Formula; Case; Functional; Remark; Fermi energy measured from the top of the valence band [eV]; Doping-induced increase in optical bandgap [eV]
ZnO (P63mc) with Ge on 2.08% of the Zn sites (8.8×10²⁰ cm⁻³); periodic array of neutral dopants, at the undoped r2SCAN lattice, site symmetry 3m, no spin-orbit coupling; r2SCAN meta-GGA; "the same calculation in HSE06 missed its lab check; the Fermi level is uncertain"; 2.573; 1.518